First-principles data

compound & system & functional & remark & base-10 logarithm of the product desorption rate constant in s⁻¹ at 250 °C \\
\hline
Ge(100)-(2×1), with one H on each dimer atom & reaction Ge-H* + SiH4 → Ge-SiH3* + H2, 1.28 nm² cell, gas at 10 Pa & transition-state theory on rev-vdW-DF2//r2SCAN+rVV10 & not checked against measurements; other bonds change too & 12.2 \\